- MnS₂ [R3̄m, rhombohedral], two-dimensional (2D) nanosheet, thickness 1 layer: DFT-LDA work function 6.02 eV
- Ti5Cu [Cmmm]: DFT (PBEsol) (remark: without LO-TO splitting) highest zone-center phonon 266 cm-1
- Ce₂S₃, thin film exposing the (001) face, ≈8-Å-thick layer: DFT (PBEsol) lattice constant a 3.971 Å, lattice constant b 7.335 Å, mean distance to the nearest neighbour 2.743 Å, height between the outermost atoms 7.011 Å
- Ga₇Pt₂Sc [I4/mmm, tetragonal], neutral Ga vacancy (VGa) (4-fold site), supercell size: 30 atoms, reference: pure elements: r²SCAN+SOC (remark: doubtful: it includes the strain energy of another functional's geometry) formation energy 1.16 eV
- RuK₂Cl₄Br₂ [I4/mmm, tetragonal]: r²SCAN+D3(BJ)-ATM density of states within about 0.2 eV of the Fermi level 0.431 states/eV per atom, spin polarisation near the Fermi level -100 %, largest spin moment on one atom 1.421 μB
- Mg2IrSi2 [P4/mbm], neutral Mg vacancy, 40-atom cell: OFR2 density of states within about 0.4 eV of the Fermi level 0.246 states/eV per atom
- W2P3 [C2/m], neutral P vacancy (site 1 of 3), 30-atom cell: DFT (r2SCAN) mean outward shift of the defect site's first shell of neighbours 0.016 Å, largest shift of a host atom 0.122 Å
- (110)-oriented Sn₄Ru surface [Ccce, orthorhombic], 5.5 Å thick: DFT (r2SCAN) (remark: doubtful: the reference from which the result counts may be unsound) surface energy 0.63 J/m2